Calculated properties

[rev-vdW-DF2] Ta(CH3O)5(NH)(a) + H(a) → Ta(CH3O)4(NH)(a) + CH3OH(a) on an ε-TaN(10-11) slab terminated by N atoms (remark: a much lower path may exist; further bonds break past the saddle): Ta-O distance in the transition state (breaking bond) = 2.28 Å, O-H distance in the transition state (forming bond) = 1.24 Å, magnitude of the transition state's imaginary frequency (rigid slab) = 1056 cm-1, net Bader charge on the adsorbate in the transition state = -1.09 e, zero-point correction to the forward barrier = -0.03 eV
[rev-vdW-DF2] β-phase Si3N4 (0001) surface with areal densities of 6.0 NH2/nm² and 6.0 NH/nm², band of the Mo-C stretch of C bonded to Mo and O (mixed with the torsion of NH2 bonded to Si; the lower in wavenumber of 2 such; one mode per cell) at the reacting site after the step Mo(CO)6 → Mo(CO)5* + CO, cell area 1.5 nm² (remark: such values missed their lab check in r2SCAN+rVV10; the product may have lower forms; less sure, as it couples to atoms that were held): harmonic wavenumber = 421 cm-1
[ωB97M-V/SMD//B3LYP-D4 with no outer waters] [Ce(C2H3O3)(H2O)7]2+ cation in aqueous media, dodecahedral, doublet, ligand bound by 1 carboxyl O, protonated at alcohol O; ligand, in any protonation state: glycolate: HOMO energy = -9.179 eV, LUMO energy (may be a diffuse state) = 0.238 eV, continuum solvation energy = -1020.6 kJ/mol, dipole moment (about the center of mass) = 24.91 D
[r²SCAN] In diffusion along the Σ11 (113)[1-10] symmetric tilt grain boundary in fcc Rh (remark: this method missed its lab check): activation energy including any defect formation (along [1-10]) = 2.45 eV, activation energy including any defect formation (along [33-2]) = 3.17 eV, activation energy in the easiest direction minus the bulk's = -0.98 eV, activation energy in the easiest direction minus the bulk's, plus the segregation energy = -1.33 eV
[r²SCAN+rVV10] rhombohedral Bi2Se3, Fe at an interstitial site (Fe_i): distance from the Fe atom to its nearest neighbour, Se (charge +3) = 2.33 Å, distance from the Fe atom to its nearest neighbour, Se (charge +2) = 2.63 Å
[r²SCAN ΔSCF] InGaZnO4 quenched into the amorphous state at 270 K ps⁻¹, O atom (of a hydroxyl; neighbours Zn at 1.97 Å (which has 4 O), Zn at 2.06 Å (4 O), Ga at 2.10 Å (5 O); H at 0.984 Å; 0.98 Å from the defect) at interstitial H (charge +1; as a hydroxyl; nearest metals Zn at 2.3 Å, Zn at 2.5 Å, Ga at 2.7 Å, Ga at 3.0 Å and In at 3.0 Å) (remark: a learned potential made the glass; without the cell's charged background, about 0.2 eV higher per unit of positive charge): core-level O 1s binding-energy shift (relative to its element's mean in the defect-free film) = 1.49 eV
[binary-encounter-Bethe (BEB) theory on G0W0 levels//ωB97X-D3(BJ)] gaseous GaF3(CO), name: carbonyltrifluorogallium (remark: this method missed its lab check): peak total electron-impact ionization cross section = 8.91 Å²
[DD-RSH-CAM] ordered ZnSe0.25S0.75 (space group P-43m), Ni at an interstitial site (Ni_i), ordered phase of the alloy (remark: a lower state may be missing; less sure for a partly filled d or f shell; this method missed its lab check): transition level above valence band (+2/+1) = 1.78 eV, transition level below conduction band (+2/+1) = 1.93 eV